compound, symmetry, case, experimental value, functional, remark, result
NbYO4, P2_1, "(100) face, 15.3 Å film", -, DFT-PBE, -, conduction band minimum below the vacuum level 4.35 eV
AgHf2, I4/mmm, "(100) face, 8.0 Å film", -, DFT-PBE, -, specific surface energy 1.89 J m-2
3R-MoS2, -, "two-dimensional crystal, 2 layers", -, non-SCC DFTB+LJ (tight binding), -, mh* (harmonic average over directions) 0.671 m_e
HfTiCN, R3m, -, -, DFT-PBE, -, electronic DOS in a window of about ±0.2 eV centered on the Fermi energy 0.295 states/eV per atom; avg. Fermi velocity vF 6.689 10⁵ m/s
Sn3Pt2, P6_3/mmc, "neutral N interstitial, 30-atom cell", -, DFT-r2SCAN, -, electronic DOS in a window of about ±0.4 eV centered on the Fermi energy 0.292 states/eV per atom
MoSi2-type AlAu2, -, "(110) face, 4.7 Å film", -, DFT (LDA), -, electronic DOS in a window of about ±0.2 eV centered on the Fermi energy 0.391 states/eV per atom
rock-salt CsI, -, "(001) face, 7.8 Å film", -, LDA (VWN), doubtful: it includes the strain energy of another functional's geometry, specific surface energy 0.11 J m-2
SnGeS2, Pmc2_1, "two-dimensional crystal, 2 layers", -, rev-vdW-DF2, -, avg. NN distance rNN 2.500 angstrom; vertical distance between the top and bottom atoms 8.215 angstrom; avg. interlayer spacing 5.431 angstrom
ilmenite-type MgGeO3, -, "(0001) face, 9.2 Å film", -, DFT-PBEsol, -, conduction band minimum below the vacuum level 2.01 eV
Mo2Ti2CN3, Imm2, "(100) face, 5.7 Å film", -, DFT (LDA), -, electronic DOS in a window of about ±0.2 eV centered on the Fermi energy 0.388 states/eV per atom
NiCo4Hf5, P4/mmm, -, -, RPBE, doubtful: it includes the strain energy of another functional's geometry, E_f -0.34 eV atom⁻¹
BaSrTi2O6, P4mm, "Zr substituting for Ti (6-fold site), 1 in 6", -, DFT-PBE, -, substitution energy E_sub -0.62 eV
TiHfC, R3m, "(11-20) face, 7.9 Å film", -, DFT-PBEsol, -, electronic DOS in a window of about ±0.2 eV centered on the Fermi energy 0.889 states/eV per atom
GaIn2P2As, Imm2, -, -, HSE06+D3(BJ), -, calculated energy gap 0.96 eV
B1 AgBr, -, -, "a = 5.76 Å, density 6.47 g/cm³ (single crystal, 293 K)", DFT-PBEsol, -, unit-cell edge length a 5.673 angstrom; volumetric mass density 6.832 g/cm³; avg. NN distance rNN 2.836 angstrom; mean separation ⟨d⟩ between bromine and its 6 closest neighbors 2.836 angstrom
SnSi3Ge4, R3m, "neutral vacant Ge site (site 2 of 4), 32-atom cell", -, revPBE, doubtful, electronic DOS in a window of about ±0.4 eV centered on the Fermi energy 0.179 states/eV per atom